According to PBEsol, a neutral Ca vacancy in Ca2Au8Sn (P-1) (33-atom cell) has a mean radial displacement of the defect's first coordination shell (positive outward) of -0.036 Å and a largest host-atom relaxation distance of 0.174 Å. According to r2SCAN, a neutral Ir monovacancy (next to 4 Fe and 8 Ir) in Ir2Fe (C2/c) (48-atom cell) has a mean radial displacement of the defect's first coordination shell (positive outward) of -0.045 Å and a largest host-atom relaxation distance of 0.073 Å. At the r2SCAN level, a neutral N monovacancy (site 2 of 8) in Nb5Ta2HfN8 (P1) (32-atom cell) shows a mean radial displacement of the defect's first coordination shell (positive outward) of -0.006 Å and a largest host-atom relaxation distance of 0.042 Å. According to r2SCAN, a neutral In monovacancy in InPt5Ge (P4/mmm) (28-atom cell) has a mean radial displacement of the defect's first coordination shell (positive outward) of -0.064 Å and a largest host-atom relaxation distance of 0.083 Å.